First-principles data

Task: estimate the r²SCAN result for BiMnPtO6 [P42nm].
Answer: computed SOC-corrected band gap 0.00 eV

Q: What does r2SCAN+U give for Bi₂CoSbO₈ [Cmmm, no. 65]?
A: The computed SOC-corrected band gap is 0.00 eV.

Task: estimate the r²SCAN result for AuCm₃O₆ [P1̄, no. 2].
Answer: computed SOC-corrected band gap 0.94 eV

Task: estimate the r²SCAN result for Sc₈Fe₂Au [C2/m, no. 12].
Answer: computed SOC-corrected band gap 0.00 eV